We ran PBEsol on HSE06 geometries on interstitial tantalum in monoclinic hafnium oxide (charge -2, spin 1/2, about C1 symmetry, nucleus: Hf with 7 O at 2.03 to 2.28 Å, 4.32 Å from the atom with the most spin) (remark: hardly checked against measurements for such a metal; this charge is never the stable one; the orbital term is left out, and may be large; the isotropic part lacks core polarization) and found that its ¹⁷⁷Hf Fermi contact hyperfine interaction is 14.1 MHz and its b(¹⁷⁷Hf) in A∥ = a + 2b is 0.47 MHz.